First-principles data

[DFT (r2SCAN)] α-quartz silicon(IV) oxide in P3_221, #154, V_Si–F_O pair, charge +1, atom: Si with 1 F at 1.58 Å and 3 O at 1.61 to 1.62 Å, 1.6 Å from the defect: QTAIM atomic charge of Si in the ground state = 3.24 e, defect-induced change in the Bader charge on silicon = 0.01 e
[r2SCAN on r2SCAN+rVV10 geometries] silicon (100) surface in the 2×1 reconstruction with one chlorine atom bonded to each dimer atom, surface Si atom (bonded to Cl and 2 Si, and to C of the adsorbate; 1.9 Å below the adsorbate-free surface's top heavy atom) beside reacted HCOOH (inserted into a surface Si-Si bond), areal coverage of 0.85 per square nanometer (remark: other products may be lower): Q_Bader of Si (ground state) = 1.24 e, atoms-in-molecules (AIM) charge on Si with the core vacancy present and its charge counted = 0.20 e
[r2SCAN on r2SCAN+rVV10 geometries] bare β-Si3N4(0001), surface Si atom (bonded to 3 N, and to C of the adsorbate; 0.2 Å below the adsorbate-free surface's top heavy atom) beside intact adsorbed AlMe2Cl, coverage 0.67 per nm² (remark: the surface is metastable, as it has a lower form; at best metastable, as a reacted form is lower): Q_Bader of Si (ground state) = 3.00 e, atoms-in-molecules (AIM) charge on Si with the core vacancy present and its charge counted = 2.77 e
[DFT (r2SCAN)] 4H-carborundum in P6_3mc, #186, F_i–B_C pair, 4H polytype, charge 0, on the C site with 4 Si at 1.89 Å, atom: Si with 1 F at 1.63 Å and 3 C at 1.83 to 1.85 Å, 1.6 Å from the defect: QTAIM atomic charge of Si in the ground state = 2.84 e, defect-induced change in the Bader charge on silicon = 0.10 e